Relaxed structures from a DFT study of these cases:
- a 2-atom Au cluster on α-cristobalite SiO2(101) with 2.4 OSiMe3 and 2.4 OH per nm²
- a single Au adatom on α-cristobalite SiO2(101) with 2.4 OSiMe3 and 2.4 OH per nm²
- a 3-atom Au cluster on α-cristobalite SiO2(101) with 2.4 OSiMe3 and 2.4 OH per nm²
- a 4-atom Au cluster on α-cristobalite SiO2(101) with 2.4 OSiMe3 and 2.4 OH per nm²
- a 5-atom Au cluster on α-cristobalite SiO2(101) with 2.4 OSiMe3 and 2.4 OH per nm²
- a 6-atom Au cluster on α-cristobalite SiO2(101) with 2.4 OSiMe3 and 2.4 OH per nm²

They can include metastable forms and reference structures, such as a clean host or a free molecule. Learned potentials proposed many of the starting structures, and made any amorphous part.

A slab (Au4C12H48O64Si36), relaxed in rev-vdW-DF2 with the first 40 atoms held:
164
Lattice="12.8567 0 0 -2.0524 12.6918 0 0 0 30.6" pbc="T T F"
H 7.08 2.814 2
H 3.353 5.987 2
H -0.375 9.16 2
H 8.755 12.333 2
H 1.73 0.184 2.474
H 10.859 3.357 2.474
H 7.132 6.53 2.474
H 3.405 9.703 2.474
O 5.86 1.102 3.332
O 2.133 4.275 3.332
O 11.262 7.448 3.332
O 7.535 10.621 3.332
Si 6.589 2.542 3.355
Si 2.862 5.715 3.355
Si -0.866 8.888 3.355
Si 8.264 12.061 3.355
Si 2.254 0.294 3.843
O 9.266 0.518 3.774
Si 11.383 3.467 3.843
O 5.539 3.691 3.774
Si 7.656 6.64 3.843
O 1.812 6.864 3.774
Si 3.929 9.813 3.843
O 10.942 10.037 3.774
O 0 2.816 3.898
O 9.129 5.989 3.898
O 5.402 9.162 3.898
O 1.675 12.335 3.898
Si 5.232 0.017 4.345
O 2.383 1.84 4.29
Si 1.505 3.19 4.345
O 11.512 5.013 4.29
Si 10.634 6.363 4.345
O 7.785 8.186 4.29
Si 6.907 9.536 4.345
O 4.058 11.358 4.29
O 7.806 2.577 4.414
O 4.078 5.75 4.414
O 0.351 8.923 4.414
O 9.48 12.096 4.414
Si 9.105 1.721 4.848
O 10.42 2.672 4.893
Si 5.378 4.888 4.866
O 6.689 5.848 4.892
Si 1.648 8.063 4.859
O 2.965 9.013 4.893
Si 10.782 11.228 4.873
O -0.771 12.198 4.894
O 5.26 0.654 5.841
O 1.568 3.821 5.847
O 10.668 7.004 5.847
O 6.902 10.16 5.864
O 8.87 1.109 6.327
O 1.398 7.458 6.344
O 5.181 4.285 6.361
O 10.612 10.594 6.364
O 9.523 5.106 7.241
O 2.064 11.441 7.237
Si 4.777 0.235 7.34
O 0.423 1.935 7.268
Si 1.095 3.419 7.344
Si 10.197 6.585 7.346
O 5.79 8.27 7.306
Si 6.445 9.758 7.376
O 11.073 0.532 7.71
O 3.59 6.845 7.709
Si 9.581 1.172 7.779
O 7.344 3.717 7.836
Si 5.84 4.333 7.848
Si 2.106 7.504 7.804
O 3.673 1.303 7.869
O -0.045 4.453 7.86
O 9.088 7.63 7.915
O -0.094 10.033 7.909
Si -1.593 10.648 7.862
O 5.34 10.784 7.996
Si 12.561 0.872 8.249
O 6.053 0.314 8.341
O 9.737 2.698 8.33
Si 8.861 4.071 8.31
Si 5.053 7.224 8.314
O 2.317 3.475 8.405
O 5.948 5.867 8.408
O 11.454 6.621 8.373
O 2.275 9.024 8.368
O 7.715 9.819 8.389
Si 1.432 10.43 8.356
O -1.493 12.202 8.35
O 8.683 0.302 8.791
O 1.208 6.635 8.835
Si 3.57 2.551 8.909
O 4.923 3.46 8.853
Si -0.141 5.724 8.874
Si 8.954 8.912 8.917
O 10.315 9.801 8.873
Si 5.249 12.137 8.909
O 12.522 1.455 9.81
O 8.952 4.657 9.832
O 4.955 7.816 9.838
O 1.572 11.225 9.753
H 12.153 2.337 10.003
H 4.37 8.583 9.974
H 8.368 5.4 10.057
O 3.333 2.046 10.419
O -0.335 5.179 10.388
O 8.674 8.397 10.428
H 7.431 2.347 10.51
O 5.079 11.844 10.493
H 1.542 10.799 10.647
H -0.349 8.24 10.663
H 10.815 7.763 10.919
H 5.802 1.853 11.018
H 6.623 6.137 10.956
H 9.787 1.039 11.154
H 6.14 9.838 11.159
C 6.853 1.897 11.331
H 3.627 5.037 11.288
C -1.045 7.761 11.371
Au 10.604 12.495 11.417
H 0.784 3.41 11.562
Si 7.524 0.206 11.757
H 5.095 4.161 11.772
Si -0.444 6.063 11.825
Si 7.837 8.139 11.841
H 7.842 12.081 11.815
C 9.386 0.361 11.921
C 7.192 6.383 11.865
H 1.952 6.661 11.896
Si 3.141 2.668 11.965
C 4.034 4.316 12.014
H 7.982 5.635 12.029
C 6.479 9.38 12.096
H 6.934 2.576 12.196
H 0.876 1.779 12.303
C 1.31 2.798 12.307
H -1.058 8.409 12.263
H 10.243 5.006 12.41
Au -0.327 11.018 12.492
C 1.224 6.285 12.632
H 5.607 8.906 12.573
H 6.482 6.283 12.702
Au 9.936 10.391 12.698
Au 1.994 10.03 12.827
H 6.826 10.188 12.753
H 9.654 0.767 12.911
C 11.222 5.101 12.903
H 3.564 0.444 12.974
H 3.975 4.776 13.012
H 11.601 4.084 13.088
H 1.633 5.382 13.097
C 3.843 1.483 13.218
H 3.703 11.881 13.191
H 4.934 1.536 13.301
H 1.126 3.219 13.307
H 9.812 7.524 13.343
C 4.747 12.21 13.334
H 1.128 7.064 13.407
C 8.948 8.199 13.385
H 5.32 11.349 13.704
H 11.081 5.583 13.883
H 9.285 9.15 13.935
H 6.808 0.287 14.123
H 3.417 1.71 14.21
H 8.264 7.825 14.171

A slab (Au5C12H48O64Si36, net moment 1 μB), relaxed in r2SCAN+rVV10 with the first 40 atoms held:
165
Lattice="12.8567 0 0 -2.0524 12.6918 0 0 0 30.6" pbc="T T F"
H 7.08 2.814 2
H 3.353 5.987 2
H -0.375 9.16 2
H 8.755 12.333 2
H 1.73 0.184 2.474
H 10.859 3.357 2.474
H 7.132 6.53 2.474
H 3.405 9.703 2.474
O 5.86 1.102 3.332
O 2.133 4.275 3.332
O 11.262 7.448 3.332
O 7.535 10.621 3.332
Si 6.589 2.542 3.355
Si 2.862 5.715 3.355
Si -0.866 8.888 3.355
Si 8.264 12.061 3.355
Si 2.254 0.294 3.843
O 9.266 0.518 3.774
Si 11.383 3.467 3.843
O 5.539 3.691 3.774
Si 7.656 6.64 3.843
O 1.812 6.864 3.774
Si 3.929 9.813 3.843
O 10.942 10.037 3.774
O 0 2.816 3.898
O 9.129 5.989 3.898
O 5.402 9.162 3.898
O 1.675 12.335 3.898
Si 5.232 0.017 4.345
O 2.383 1.84 4.29
Si 1.505 3.19 4.345
O 11.512 5.013 4.29
Si 10.634 6.363 4.345
O 7.785 8.186 4.29
Si 6.907 9.536 4.345
O 4.058 11.358 4.29
O 7.806 2.577 4.414
O 4.078 5.75 4.414
O 0.351 8.923 4.414
O 9.48 12.096 4.414
Si 9.103 1.722 4.835
Si 5.377 4.892 4.847
Si 1.648 8.068 4.841
O 10.41 2.671 4.867
O 6.681 5.846 4.867
O 2.957 9.015 4.866
Si 10.778 11.235 4.853
O -0.774 12.192 4.866
O 5.281 0.643 5.832
O 1.522 3.806 5.848
O 10.685 6.997 5.83
O 6.923 10.15 5.849
O 8.879 1.116 6.309
O 5.192 4.29 6.334
O 1.428 7.485 6.327
O 10.593 10.638 6.342
O 9.635 5.068 7.233
O 2.167 11.391 7.236
Si 4.86 0.181 7.317
O 0.501 1.889 7.3
Si 10.271 6.553 7.325
O 5.902 8.223 7.29
Si 1.135 3.373 7.358
Si 6.526 9.713 7.354
O 11.112 0.564 7.619
O 3.648 6.933 7.642
Si 9.618 1.154 7.739
O 7.396 3.772 7.736
Si 5.878 4.312 7.797
Si 2.151 7.519 7.768
O -0.082 10.105 7.76
Si -1.594 10.669 7.817
O 3.737 1.187 7.892
O 9.162 7.569 7.905
O 0.044 4.38 8
O 5.423 10.719 7.985
O 6.145 0.251 8.288
Si 12.559 0.875 8.278
O 9.716 2.666 8.312
O 2.44 3.425 8.309
Si 8.899 4.059 8.265
O 11.562 6.605 8.29
Si 5.106 7.216 8.277
O 7.812 9.773 8.323
Si 1.414 10.417 8.293
O 5.909 5.819 8.398
O 2.228 9.021 8.373
O -1.531 12.182 8.394
O 8.757 0.242 8.743
Si 3.652 2.494 8.837
O 5.024 3.348 8.766
O 1.308 6.59 8.772
O 10.386 9.745 8.804
Si -0.062 5.739 8.878
Si 9.032 8.864 8.872
Si 5.336 12.082 8.859
O 12.43 1.471 9.781
O 8.949 4.637 9.777
O 5.014 7.809 9.784
O 1.438 11.054 9.786
H 12.02 2.334 9.892
H 4.623 8.679 9.907
H 1.063 11.932 9.912
H 8.421 5.409 10.002
O 3.391 1.992 10.347
O -0.286 5.401 10.432
O 8.765 8.375 10.369
O 5.125 11.764 10.419
H 7.659 2.19 10.636
H 0.007 8.476 10.59
H 3.571 5.035 10.792
H 11.141 8.188 10.847
H 5.958 1.836 10.94
H 6.773 6.133 11.111
H 6.455 9.964 11.183
C -0.732 8.099 11.303
H 9.85 0.407 11.359
C 6.961 1.768 11.364
H 0.808 3.542 11.391
H 5.056 4.293 11.408
C 3.992 4.44 11.609
Si 7.453 0.014 11.77
Si 3.14 2.796 11.786
Si -0.294 6.362 11.801
Si 8.024 8.14 11.834
C 7.445 6.375 11.941
H 2.151 6.801 11.877
H 0.872 1.898 12.027
H 8.237 5.627 12.01
C 6.55 9.259 12.008
C 1.316 2.893 12.104
H 5.632 8.671 12.065
C 9.263 0.046 12.208
H 7.005 2.414 12.249
H -0.703 8.764 12.17
H 3.914 5.045 12.522
H 10.364 5.486 12.522
H 7.612 11.77 12.507
C 1.394 6.461 12.588
H 3.314 11.862 12.783
H 6.845 6.276 12.854
H 6.628 9.829 12.937
H 9.424 0.744 13.035
H 1.732 5.524 13.028
C 11.365 5.529 12.954
H 4.969 1.735 13.122
H 1.123 3.273 13.111
H 11.69 4.5 13.13
H 9.591 9.585 13.083
C 4.353 11.939 13.11
H 3.501 0.765 13.193
C 3.878 1.791 13.175
H 10.105 7.897 13.203
C 9.238 8.555 13.18
H 4.712 10.925 13.326
H 1.347 7.202 13.394
H 11.301 6.028 13.923
H 4.38 12.509 14.042
H 3.585 2.248 14.13
H 8.724 8.466 14.146
Au 3.979 8.537 14.37
Au 4.707 6.069 14.594
Au 5.692 3.655 14.696
Au 6.328 8.075 15.492
Au 7.171 5.576 15.67

A slab (Au5C12H48O64Si36, net moment 1 μB), relaxed in r2SCAN+rVV10 with the first 40 atoms held:
165
Lattice="12.8567 0 0 -2.0524 12.6918 0 0 0 30.6" pbc="T T F"
H 7.08 2.814 2
H 3.353 5.987 2
H -0.375 9.16 2
H 8.755 12.333 2
H 1.73 0.184 2.474
H 10.859 3.357 2.474
H 7.132 6.53 2.474
H 3.405 9.703 2.474
O 5.86 1.102 3.332
O 2.133 4.275 3.332
O 11.262 7.448 3.332
O 7.535 10.621 3.332
Si 6.589 2.542 3.355
Si 2.862 5.715 3.355
Si -0.866 8.888 3.355
Si 8.264 12.061 3.355
Si 2.254 0.294 3.843
O 9.266 0.518 3.774
Si 11.383 3.467 3.843
O 5.539 3.691 3.774
Si 7.656 6.64 3.843
O 1.812 6.864 3.774
Si 3.929 9.813 3.843
O 10.942 10.037 3.774
O 0 2.816 3.898
O 9.129 5.989 3.898
O 5.402 9.162 3.898
O 1.675 12.335 3.898
Si 5.232 0.017 4.345
O 2.383 1.84 4.29
Si 1.505 3.19 4.345
O 11.512 5.013 4.29
Si 10.634 6.363 4.345
O 7.785 8.186 4.29
Si 6.907 9.536 4.345
O 4.058 11.358 4.29
O 7.806 2.577 4.414
O 4.078 5.75 4.414
O 0.351 8.923 4.414
O 9.48 12.096 4.414
Si 9.103 1.726 4.83
Si 5.375 4.892 4.847
Si 1.646 8.065 4.843
O 10.413 2.67 4.867
O 6.682 5.844 4.867
O 2.956 9.011 4.867
Si 10.781 11.234 4.858
O -0.775 12.193 4.866
O 5.266 0.645 5.832
O 1.569 3.798 5.841
O 10.699 7.002 5.828
O 6.897 10.15 5.855
O 8.867 1.146 6.309
O 5.169 4.305 6.337
O 1.41 7.463 6.321
O 10.618 10.636 6.353
O 9.568 5.075 7.164
O 2.154 11.416 7.244
Si 4.83 0.216 7.329
O 0.528 1.876 7.294
Si 1.143 3.368 7.336
Si 10.226 6.547 7.3
O 5.789 8.269 7.287
Si 6.469 9.734 7.361
O 11.102 0.632 7.606
Si 9.607 1.207 7.735
O 7.348 3.774 7.744
O 3.585 6.883 7.701
Si 5.841 4.35 7.805
Si 2.097 7.506 7.781
O 3.738 1.267 7.883
O 0.007 4.391 7.861
O 9.113 7.574 7.851
O -0.097 10.127 7.874
Si -1.617 10.667 7.853
O 5.403 10.764 8.019
Si 8.85 4.097 8.236
O 6.127 0.299 8.289
Si 12.549 0.899 8.278
O 9.681 2.715 8.329
O 11.474 6.555 8.323
Si 5.049 7.234 8.29
O 2.213 9.018 8.341
O 7.756 9.755 8.333
Si 1.429 10.443 8.325
O 2.392 3.457 8.351
O 5.914 5.869 8.376
O -1.607 12.178 8.431
O 8.755 0.283 8.73
O 4.975 3.437 8.805
Si -0.118 5.681 8.822
O 1.21 6.604 8.785
O 10.338 9.724 8.805
Si 3.626 2.54 8.872
Si 8.983 8.843 8.851
Si 5.321 12.146 8.86
O 8.896 4.758 9.721
O 1.601 11.19 9.739
O 12.419 1.506 9.778
O 4.978 7.825 9.8
H 12.125 2.416 9.889
H 8.348 5.534 9.884
H 4.481 8.637 9.943
O -0.334 5.146 10.331
O 8.714 8.288 10.33
O 3.39 2.066 10.383
H 0.926 11.159 10.443
H 7.689 2.434 10.468
O 5.159 11.925 10.452
H -0.207 8.087 10.742
H 10.903 7.85 10.777
H 6.046 1.994 10.937
H 6.501 10.021 10.976
H 10.04 0.768 11.076
H 3.326 5.062 11.139
H 6.538 6.218 11.065
C 7.087 1.993 11.265
C -1.038 7.699 11.342
H 0.698 3.273 11.564
Au -1.11 11.668 11.603
Si 7.69 0.28 11.653
H 4.864 4.39 11.668
Si -0.706 5.925 11.747
Si 7.928 8.149 11.785
C 9.531 0.303 11.922
Si 3.096 2.696 11.889
C 3.795 4.427 11.898
H 9.976 4.795 11.9
C 7.181 6.447 11.918
C 6.609 9.451 11.898
H 0.931 1.584 12.039
H 7.919 5.652 12.045
H 7.176 2.654 12.133
H 5.64 9 12.132
H 7.91 12.003 12.063
C 1.269 2.612 12.216
H 1.635 6.368 12.237
H -1.091 8.327 12.234
C 10.826 4.926 12.572
H 6.853 10.145 12.703
H 9.762 0.897 12.811
H 11.222 3.933 12.803
H 6.532 6.435 12.801
Au 0.731 10.431 12.829
H 3.686 4.924 12.866
C 0.804 5.983 12.864
H 3.7 12.247 12.863
H 3.651 0.59 13.03
H 9.685 9.362 13.049
H 5.025 1.719 13.112
C 3.94 1.638 13.161
C 9.127 8.429 13.181
C 4.767 12.299 13.18
H 1.042 2.856 13.257
H 1.156 5.067 13.331
H 9.844 7.62 13.303
Au 1.979 8.126 13.403
H 5.24 11.323 13.399
H 10.478 5.372 13.506
Au 3.319 10.311 13.5
H 0.5 6.672 13.689
H 6.872 0.227 14.074
H 8.555 8.511 14.111
H 3.628 1.94 14.164
Au 4.441 8.048 14.409

A slab (Au5C12H48O64Si36, net moment 1 μB), relaxed in r2SCAN+rVV10 with the first 40 atoms held:
165
Lattice="12.8567 0 0 -2.0524 12.6918 0 0 0 30.6" pbc="T T F"
H 7.08 2.814 2
H 3.353 5.987 2
H -0.375 9.16 2
H 8.755 12.333 2
H 1.73 0.184 2.474
H 10.859 3.357 2.474
H 7.132 6.53 2.474
H 3.405 9.703 2.474
O 5.86 1.102 3.332
O 2.133 4.275 3.332
O 11.262 7.448 3.332
O 7.535 10.621 3.332
Si 6.589 2.542 3.355
Si 2.862 5.715 3.355
Si -0.866 8.888 3.355
Si 8.264 12.061 3.355
Si 2.254 0.294 3.843
O 9.266 0.518 3.774
Si 11.383 3.467 3.843
O 5.539 3.691 3.774
Si 7.656 6.64 3.843
O 1.812 6.864 3.774
Si 3.929 9.813 3.843
O 10.942 10.037 3.774
O 0 2.816 3.898
O 9.129 5.989 3.898
O 5.402 9.162 3.898
O 1.675 12.335 3.898
Si 5.232 0.017 4.345
O 2.383 1.84 4.29
Si 1.505 3.19 4.345
O 11.512 5.013 4.29
Si 10.634 6.363 4.345
O 7.785 8.186 4.29
Si 6.907 9.536 4.345
O 4.058 11.358 4.29
O 7.806 2.577 4.414
O 4.078 5.75 4.414
O 0.351 8.923 4.414
O 9.48 12.096 4.414
Si 9.103 1.726 4.83
Si 5.375 4.893 4.848
Si 1.647 8.066 4.843
O 10.412 2.67 4.867
O 6.682 5.844 4.867
O 2.957 9.011 4.868
Si 10.781 11.235 4.859
O -0.773 12.191 4.865
O 5.266 0.635 5.834
O 1.582 3.812 5.835
O 10.682 6.994 5.832
O 6.91 10.133 5.862
O 8.858 1.145 6.308
O 5.168 4.311 6.338
O 1.41 7.472 6.325
O 10.609 10.649 6.356
O 0.477 1.884 7.214
O 9.516 5.096 7.193
Si 4.803 0.217 7.325
Si 1.11 3.367 7.31
Si 10.195 6.562 7.306
O 5.782 8.263 7.301
O 2.126 11.417 7.259
Si 6.461 9.729 7.366
O 11.072 0.617 7.634
Si 9.582 1.206 7.742
O 3.567 6.9 7.736
O 3.712 1.282 7.844
O 7.315 3.764 7.789
O -0.03 4.398 7.815
Si 5.813 4.356 7.818
Si 2.074 7.512 7.793
O 9.103 7.613 7.85
O -0.122 10.136 7.883
Si -1.632 10.704 7.859
O 5.377 10.771 7.973
O 6.088 0.298 8.303
Si 12.534 0.93 8.255
O 9.658 2.716 8.33
Si 8.823 4.097 8.262
O 11.446 6.562 8.327
Si 5.036 7.243 8.313
Si 1.398 10.45 8.343
O 2.327 3.433 8.366
O 5.897 5.875 8.389
O 2.173 9.017 8.376
O 7.721 9.76 8.378
O -1.604 12.221 8.417
O 8.709 0.291 8.731
O 4.915 3.458 8.803
Si -0.147 5.673 8.798
O 1.184 6.59 8.778
O 10.316 9.772 8.813
Si 5.286 12.131 8.841
Si 3.585 2.533 8.86
Si 8.98 8.87 8.867
O 12.429 1.637 9.712
O 1.558 11.225 9.743
H 12.154 2.558 9.76
O 8.882 4.734 9.758
O 4.98 7.841 9.823
H 8.349 5.518 9.927
H 4.32 8.509 10.037
H 7.374 2.373 10.306
O -0.362 5.108 10.296
O 8.759 8.293 10.348
O 3.378 2.017 10.359
O 5.131 11.874 10.434
H 1.016 11.038 10.532
H -0.065 8.055 10.739
H 11.038 7.889 10.829
H 5.827 1.872 10.982
H 9.841 1.36 11.143
H 6.52 6.322 11.07
H 7.833 12.268 11.103
C 6.894 1.949 11.191
H 6.204 9.705 11.242
H 3.53 4.929 11.257
C -0.89 7.692 11.362
Si 7.621 0.292 11.589
H 0.746 3.227 11.565
C 9.495 0.463 11.658
Si -0.602 5.902 11.734
H 4.988 4.143 11.837
Si 8.055 8.132 11.834
Au 9.744 11.99 11.795
Si 3.113 2.552 11.904
C 7.181 6.488 11.925
H 0.904 1.526 11.998
H 7.044 2.655 12.012
C 3.914 4.24 12.016
H 7.869 5.645 12.021
H 1.772 6.14 11.951
H 10.027 4.922 12.066
C 6.847 9.516 12.101
C 1.282 2.532 12.212
Au -0.69 11.456 12.229
H -0.885 8.309 12.264
H 7.377 10.434 12.367
C 10.955 4.938 12.64
H 9.838 0.483 12.698
H 11.299 3.904 12.742
C 0.999 5.873 12.721
H 3.751 0.347 12.8
H 6.541 6.478 12.813
Au 2.678 7.704 12.765
Au 1.34 10.063 12.873
H 3.782 4.707 12.996
H 6.227 9.221 12.965
Au 3.973 9.853 12.957
C 3.918 1.386 13.108
H 9.89 9.193 13.103
H 3.862 12.095 13.122
H 4.989 1.56 13.205
H 1.312 4.933 13.164
C 9.303 8.275 13.202
C 4.944 12.295 13.205
H 1.044 2.755 13.255
H 9.985 7.429 13.258
H 0.873 6.62 13.523
H 5.519 11.39 13.467
H 10.752 5.324 13.64
H 7.107 0.275 14.059
H 3.468 1.5 14.097
H 8.76 8.328 14.151

A slab (Au5C12H48O64Si36, net moment 1 μB), relaxed in r2SCAN+rVV10 with the first 40 atoms held:
165
Lattice="12.8567 0 0 -2.0524 12.6918 0 0 0 30.6" pbc="T T F"
H 7.08 2.814 2
H 3.353 5.987 2
H -0.375 9.16 2
H 8.755 12.333 2
H 1.73 0.184 2.474
H 10.859 3.357 2.474
H 7.132 6.53 2.474
H 3.405 9.703 2.474
O 5.86 1.102 3.332
O 2.133 4.275 3.332
O 11.262 7.448 3.332
O 7.535 10.621 3.332
Si 6.589 2.542 3.355
Si 2.862 5.715 3.355
Si -0.866 8.888 3.355
Si 8.264 12.061 3.355
Si 2.254 0.294 3.843
O 9.266 0.518 3.774
Si 11.383 3.467 3.843
O 5.539 3.691 3.774
Si 7.656 6.64 3.843
O 1.812 6.864 3.774
Si 3.929 9.813 3.843
O 10.942 10.037 3.774
O 0 2.816 3.898
O 9.129 5.989 3.898
O 5.402 9.162 3.898
O 1.675 12.335 3.898
Si 5.232 0.017 4.345
O 2.383 1.84 4.29
Si 1.505 3.19 4.345
O 11.512 5.013 4.29
Si 10.634 6.363 4.345
O 7.785 8.186 4.29
Si 6.907 9.536 4.345
O 4.058 11.358 4.29
O 7.806 2.577 4.414
O 4.078 5.75 4.414
O 0.351 8.923 4.414
O 9.48 12.096 4.414
Si 9.102 1.725 4.83
Si 5.376 4.891 4.849
Si 1.647 8.066 4.839
O 10.412 2.67 4.867
O 6.68 5.846 4.866
O 2.954 9.017 4.869
Si 10.779 11.235 4.853
O -0.773 12.19 4.867
O 5.282 0.619 5.843
O 1.566 3.827 5.832
O 10.688 7.006 5.827
O 6.899 10.147 5.855
O 8.863 1.13 6.304
O 5.187 4.286 6.333
O 1.418 7.461 6.315
O 10.6 10.63 6.341
O 0.517 1.907 7.239
O 9.556 5.105 7.187
Si 1.139 3.397 7.328
Si 10.23 6.571 7.313
O 5.799 8.289 7.324
O 2.14 11.45 7.33
Si 4.849 0.24 7.351
Si 6.475 9.753 7.369
O 11.109 0.609 7.585
Si 9.619 1.203 7.722
O 3.606 6.883 7.691
O 7.364 3.754 7.766
Si 5.863 4.348 7.801
Si 2.115 7.491 7.768
O -0.103 10.134 7.826
Si -1.624 10.689 7.83
O 3.756 1.303 7.863
O 0.004 4.401 7.89
O 9.133 7.611 7.875
O 5.411 10.8 8
Si 12.557 0.928 8.231
Si 8.871 4.09 8.246
O 6.13 0.312 8.333
O 9.722 2.717 8.283
O 2.39 3.469 8.341
O 5.957 5.877 8.331
O 11.493 6.579 8.315
Si 5.065 7.226 8.3
O 2.228 9.011 8.325
O 7.764 9.792 8.339
Si 1.409 10.402 8.313
O -1.566 12.218 8.361
O 8.768 0.306 8.744
O 4.975 3.468 8.814
Si -0.112 5.703 8.848
O 1.23 6.606 8.774
O 10.342 9.773 8.811
Si 3.63 2.565 8.868
Si 8.991 8.883 8.869
Si 5.341 12.157 8.879
O 12.425 1.571 9.716
O 8.948 4.696 9.748
H 12.182 2.499 9.807
O 4.987 7.758 9.826
O 1.406 11.021 9.839
H 8.372 5.432 9.978
H 4.25 8.315 10.128
O 3.393 2.039 10.358
O -0.309 5.222 10.365
O 8.715 8.364 10.357
H 7.737 2.374 10.48
H 2.019 10.613 10.51
O 5.198 11.901 10.469
H -0.17 8.254 10.669
H 10.962 7.898 10.828
H 6.117 1.941 11.025
H 6.622 6.146 10.95
H 10.046 0.955 11.07
H 6.159 9.684 11.059
Au -0.471 11.451 11.051
C 7.172 1.942 11.309
H 3.604 4.963 11.324
C -0.932 7.828 11.33
H 0.823 3.349 11.545
H 7.897 11.886 11.487
Si 7.746 0.218 11.701
C 9.647 0.225 11.775
H 5.073 4.113 11.804
Si -0.439 6.099 11.79
C 7.23 6.373 11.83
Si 7.937 8.097 11.795
Au 10.006 12.023 11.754
Si 3.154 2.584 11.912
C 4.011 4.236 12.032
H 7.991 5.601 11.967
H 1.952 6.674 12.03
C 6.577 9.349 12.008
Au 3.465 9.63 12.019
H 0.894 1.659 12.067
H 7.294 2.608 12.167
C 1.324 2.654 12.221
H -0.965 8.468 12.216
H 10.22 5.082 12.272
H 5.768 8.906 12.609
H 6.942 10.22 12.554
C 1.192 6.216 12.668
H 6.554 6.3 12.687
H 3.656 0.334 12.815
H 9.959 0.466 12.796
C 11.174 5.149 12.798
H 11.541 4.13 12.949
Au 1.168 10.194 12.937
H 3.93 4.671 13.031
H 1.567 5.259 13.027
C 3.917 1.364 13.084
H 5.004 1.446 13.11
H 9.646 9.276 13.138
H 1.112 2.957 13.25
H 9.883 7.529 13.243
C 9.128 8.312 13.203
H 3.967 12.13 13.295
C 5.042 12.318 13.333
H 1.071 6.881 13.529
Au -1.195 11.049 13.632
H 5.521 11.4 13.673
H 11.005 5.59 13.783
H 7.275 0.398 14.088
H 3.548 1.534 14.099
H 8.574 8.293 14.147
